DFT results

r2SCAN+rVV10 gives MoCl5 adsorbed on a full inhibitor layer of benzenethiol (bound by PhSH → C6H5S* + ½ H2; 2.0 per nm²) on Mo(110) (clean surface) (supercell area of 1.54 nm²) a z(Mo, precursor) − z(top heavy atom, undisturbed layer) of 2.8 angstrom and a net Bader charge of the adsorbed molecule of -0.81 e.